We ran r2SCAN on scandium platinum bismuth antimonide (Sc4Pt4Bi3Sb) (P-43m, No. 215) and found that its formation energy is -1.1 eV/atom.
We ran MACE-MPA-0 (machine-learned potential) on scandium indium telluride (Sc2InTe) (R3m, No. 160) and found that its formation energy is -0.6 eV/atom.
We ran LDA on TiGe3C4 (P3m1, No. 156) and found that its formation energy is 0.3 eV/atom.
When vanadium niobium carbide (VNb2C2) (R-3m, No. 166) is calculated with BEEF-vdW, the formation energy is -0.5 eV/atom.
We ran HSE06 on LiC (Immm) and found that its formation energy is 0.0 eV/atom. Experiment gives LiC (Immm) a formation enthalpy of -59.4 kJ/mol for Li2C2 (298 K).
We ran HSE06 on MoNi3Zn2 intermetallic (P4/mmm, No. 123) and found that its formation energy is -0.1 eV/atom.
We ran WC on potassium sodium silver oxide (K4Na3AgO4) (I-42m, No. 121) and found that its formation energy is -1.1 eV/atom.
We ran r2SCAN on lead tin selenide (Pb3SnSe4) (P4/mmm, No. 123) and found that its formation energy is -0.6 eV/atom.
When copper nickel indium antimonide (CuNi2InSb) (P3m1, No. 156) is calculated with PET-OMat-S (machine-learned potential), the formation energy is -0.1 eV/atom.
We ran PET-OMAD-S (machine-learned potential) on Nb2CuAl intermetallic (I4/mmm, No. 139) (remark: doubtful: it relaxed to a cell whose proportions differ from the given one's by over 8%) and found that its formation energy is -0.1 eV/atom.
We ran PET-OMAD-S (machine-learned potential) on BaSr3In4N4 (I4mm) and found that its formation energy is -0.5 eV/atom.
We ran r2SCAN+SOC on CsScCdBr6 (P312) and found that its formation energy is -1.8 eV/atom.
When TaMn4Ru (F-43m) is calculated with r2SCAN+rVV10, the formation energy is 0.1 eV/atom.
We ran r2SCAN+rVV10+SOC on hafnium germanide (Hf2Ge) (I4/mcm, No. 140) and found that its formation energy is -0.7 eV/atom.
We ran r2SCAN on Ba2CaB2Se5S (P1, No. 1) and found that its formation energy is -1.4 eV/atom.
When Zr2TeSe6 (C2/m) is calculated with MACE-MPA-0 (machine-learned potential), the formation energy is -0.9 eV/atom.
We ran PBEsol on In3GaP3Sb (Pmm2, No. 25) and found that its formation energy is -0.2 eV/atom.
We ran HSE06 on lithium nickel hydride (LiNiH3) (Pm-3m, No. 221) and found that its formation energy is -0.3 eV/atom.
When ZnAg3 (Pm-3m) is calculated with rev-vdW-DF2, the formation energy is 0.0 eV/atom.
When Hf4S3Se3Te2 (P3m1) is calculated with LDA (remark: doubtful: it includes the strain energy of another functional's geometry), the formation energy is -1.3 eV/atom.
When Cs2K2Cd2Te3Se (C2, No. 5) is calculated with r2SCAN, the formation energy is -0.9 eV/atom.
We ran PET-OMAD-S (machine-learned potential) on PbZnCd2Se2Te2 (Cm) and found that its formation energy is -0.4 eV/atom.
We ran LDA on MoSi2C3 (P63mc, No. 186) and found that its formation energy is 0.1 eV/atom.
We ran RPA@r2SCAN on V4Cr intermetallic (I4/m, No. 87) (remark: doubtful: it includes the strain energy of another functional's geometry) and found that its formation energy is 0.0 eV/atom.
We ran r2SCAN on chalcopyrite MgSiN2 (I-42d, No. 122) and found that its formation energy is -1.3 eV/atom.
We ran SevenNet-0 (machine-learned potential) on AcCuOTe (P4/nmm) and found that its formation energy is -1.9 eV/atom.
When Sn7S2Se2Te3 (C2/m, No. 12) is calculated with r2SCAN+SOC (remark: doubtful: it includes the strain energy of another functional's geometry), the formation energy is -0.3 eV/atom.
When RuPt3Cu2Al6 (I4mm) is calculated with PET-MAD-S 1.6 (machine-learned potential), the formation energy is -0.7 eV/atom.
When Cu2HgSnS2Se2 (C2, No. 5) is calculated with PBEsol, the formation energy is -0.3 eV/atom.
When TiTaIn2 intermetallic (P4/mmm, No. 123) is calculated with r2SCAN, the formation energy is -0.1 eV/atom.
When HfTiIr2Ag2Ga2 (P-4m2) is calculated with SG4, the formation energy is -0.4 eV/atom.
We ran r2SCAN on cesium cadmium zinc arsenide (CsCdZn3As3) (Pmm2, No. 25) and found that its formation energy is -0.4 eV/atom.